Computed values

Calculations on a thin (11-20)-oriented layer of Y2PtAs2 (with a thickness of about 8 Å, orientation given in the ordered crystal's own axes) with hybrid DFT (HSE06) yield a theoretical band gap of 0.4 eV. With DFT (PBEsol), we obtain for NaAg2Bi3ZrS8 (space group C2/m) a theoretical band gap of 0.7 eV. Calculations on Ag4Al3(11-20) (space group R-3m) (4.3 Å slab) with DFT (LDA) yield a theoretical band gap of 0.0 eV. With HSE12, we obtain for WRu3 (space group I4/mmm) a theoretical band gap of 0.0 eV. Calculations on Pb2Sn2SeTe3 (space group C2/m) with DFT (LDA) yield a theoretical band gap of 0.3 eV. With rev-vdW-DF2, we obtain for a two-dimensional crystal of Po3Bi2 (space group R-3m) (3 monolayers) (remark: doubtful: the gap is so narrow that the bands may be crossed or inverted) a theoretical band gap of 0.1 eV. Calculations on HgGa4As4S (space group R3m) with hybrid DFT (HSE06) yield a theoretical band gap of 1.1 eV. With hybrid DFT (HSE06), we obtain for a thin (11-20)-oriented layer of Pt2PdTe6 (~10 Å slab cut parallel to the {10-10} planes of the hexagonal parent structure) a theoretical band gap of 0.0 eV. With HISS+SOC, we obtain for Tl2Cu2HfSe4(010) (space group C2/m) (7.7 Å slab) a theoretical band gap of 1.9 eV. With r²SCAN+rVV10, we obtain for NbW4S8Se2 (space group Cm) a theoretical band gap of 0.0 eV. Calculations on NaTbS2(11-20) (space group R-3m) (4.0 Å slab) with hybrid DFT (HSE06) yield a theoretical band gap of 3.9 eV. Calculations on Fe2CoPtNi2 (space group P4mm) with DFT (r2SCAN) yield a theoretical band gap of 0.0 eV. With rev-vdW-DF2, we obtain for Cd5S2Se3 (space group R3m) a theoretical band gap of 0.5 eV. With hybrid DFT (HSE06), we obtain for Sc2TaBC (space group C2) a theoretical band gap of 0.0 eV. With hybrid DFT (HSE06), we obtain for MgPt2Ni(100) (space group I4/mmm) (7.8 Å slab) a theoretical band gap of 0.0 eV. With vdW-DF2, we obtain for BaVAs2O8 (space group C2/m) (remark: doubtful: the gap is so narrow that the bands may be crossed or inverted) a theoretical band gap of 0.1 eV. With HSE12, we obtain for Cu2HgGeTe3S (space group Cm) a theoretical band gap of 0.6 eV. Calculations on a sheet of Ti2STe3 (space group Pm) (2 layers) with HSE06+D3(BJ) yield a theoretical band gap of 0.0 eV. Calculations on Zr4CoPd (space group P4/mcc) with r²SCAN+rVV10 yield a theoretical band gap of 0.0 eV. Calculations on L12 Ni3Al(311) (6.4 Å slab) with hybrid DFT (HSE06) yield a theoretical band gap of 0.0 eV. When bulk Ni3Al (Cu3Au type, Pm-3m) is measured, the band gap is 0 eV (a metal, no gap). With HISS, we obtain for Sc2RuCo(110) (space group P4/mmm) (6.6 Å slab) a theoretical band gap of 0.0 eV. Calculations on Ba5Sr4Mg (space group P4/mmm) with OFR2 yield a theoretical band gap of 0.0 eV. With MGGAC, we obtain for TiTe5 (space group Cmcm) a theoretical band gap of 0.0 eV. With hybrid DFT (HSE06), we obtain for MgMnAu2(110) (space group Fm-3m) (6.8 Å slab) a theoretical band gap of 0.0 eV. With DFT (r2SCAN), we obtain for Ir2CoAl(11-20) (space group P3m1) (8.1 Å slab) a theoretical band gap of 0.0 eV. With r²SCAN+SOC, we obtain for TiNbMo2N4(11-20) (space group P-6m2) (4.3 Å slab) a theoretical band gap of 0.0 eV. With hybrid DFT (HSE06), we obtain for SrCaPtAu(110) (space group F-43m) (10.2 Å slab) a theoretical band gap of 0.0 eV. With hybrid DFT (HSE06), we obtain for In5PAs4 (space group Imm2) a theoretical band gap of 0.6 eV. Calculations on HgZn4STe4(11-20) (space group R3m) (8.5 Å slab) with hybrid DFT (HSE06) yield a theoretical band gap of 2.2 eV. With SG4, we obtain for Sc2Rh4ZnIn (space group C2/m) a theoretical band gap of 0.0 eV. Calculations on a thin (11-20)-oriented layer of MgIr2Zn6 (~7 Å slab cut parallel to the {10-10} planes of the hexagonal parent structure) with MS-PBEl yield a theoretical band gap of 0.0 eV. With DFT (r2SCAN), we obtain for the (010) surface of Hf2NbWC4 (space group C2/m) (7.9 Å film) a theoretical band gap of 0.0 eV.